DFT results

With r2SCAN, we obtain for hexagonal Ti6Si2P [P-62m, No. 189] an unscreened Drude ħω_p of 2.36 eV, a smallest principal Drude plasma energy ħω_p of 1.67 eV, a lowest bulk plasmon energy of 18.70 eV, a LSPR quality factor −ε′/ε″ (λ = 633 nm) of 0.33, a solar-weighted absorptance of an optically thick sample of 43 % and a fraction of daylight transmitted by a 10-nm-thick film of 32 %.
With r2SCAN, we obtain for monoclinic Y6AsP2Se3 [C2/m, No. 12] an unscreened Drude ħω_p of 4.02 eV, a smallest principal Drude plasma energy ħω_p of 3.38 eV, a lowest bulk plasmon energy of 1.77 eV, a spectral width of the transmission window above the plasmon of 0.40 eV, a solar-weighted absorptance of an optically thick sample of 55 % and a fraction of daylight transmitted by a 10-nm-thick film of 78 %.
Calculations on NbCo2Pd [P4/mmm] with r2SCAN yield an unscreened Drude ħω_p of 3.53 eV, a smallest principal Drude plasma energy ħω_p of 3.35 eV, a lowest bulk plasmon energy of 9.34 eV, a solar-weighted absorptance of an optically thick sample of 36 %, a fraction of daylight transmitted by a 10-nm-thick film of 7 % and a spectral width of the indefinite-permittivity range of 0.00 eV.
With r2SCAN, we obtain for BaPd2Al [Pmmn] an unscreened Drude ħω_p of 4.11 eV, a smallest principal Drude plasma energy ħω_p of 1.90 eV, a lowest bulk plasmon energy of 6.47 eV, a LSPR quality factor −ε′/ε″ (λ = 633 nm) of 0.70, a solar-weighted absorptance of an optically thick sample of 41 % and a fraction of daylight transmitted by a 10-nm-thick film of 43 %.
With r2SCAN, we obtain for orthorhombic Zr2NiSi [Amm2, No. 38] an unscreened Drude ħω_p of 3.48 eV, a smallest principal Drude plasma energy ħω_p of 2.86 eV, a lowest bulk plasmon energy of 16.87 eV, a LSPR quality factor −ε′/ε″ (λ = 633 nm) of 0.16, a solar-weighted absorptance of an optically thick sample of 44 % and a fraction of daylight transmitted by a 10-nm-thick film of 29 %.
With r2SCAN, we obtain for trigonal Ti3NbIn2 [P-3m1, No. 164] an unscreened Drude ħω_p of 2.58 eV, a smallest principal Drude plasma energy ħω_p of 2.52 eV, a lowest bulk plasmon energy of 16.31 eV, a solar-weighted absorptance of an optically thick sample of 44 %, a fraction of daylight transmitted by a 10-nm-thick film of 20 % and a spectral width of the indefinite-permittivity range of 0.00 eV.
Calculations on rhombohedral Hf8CN4 [R-3m, No. 166] with r2SCAN yield an unscreened Drude ħω_p of 3.50 eV, a smallest principal Drude plasma energy ħω_p of 3.25 eV, a lowest bulk plasmon energy of 18.79 eV, a solar-weighted absorptance of an optically thick sample of 46 %, a fraction of daylight transmitted by a 10-nm-thick film of 25 % and a spectral width of the indefinite-permittivity range of 0.00 eV.
Calculations on orthorhombic Sr3Mg2Au3In [Amm2, No. 38] with r2SCAN yield an unscreened Drude ħω_p of 3.78 eV, a smallest principal Drude plasma energy ħω_p of 3.05 eV, a lowest bulk plasmon energy of 9.45 eV, a LSPR quality factor −ε′/ε″ (λ = 633 nm) of 0.59, a solar-weighted absorptance of an optically thick sample of 34 % and a fraction of daylight transmitted by a 10-nm-thick film of 37 %.